Calculated properties

r2SCAN run on C16 Zr₂Ni finished: total magnetic moment per atom = 0.0 μB per atom
r2SCAN run on Ir₆BeSn₅B (P6̄2m) finished: total magnetic moment per atom = 0.0 μB per atom
r2SCAN+rVV10 run on B2 lithium aluminide finished: total magnetic moment per atom = 0.0 μB per atom
r2SCAN+D4 run on CdI (P-3m1) finished: total magnetic moment per atom = 0.0 μB per atom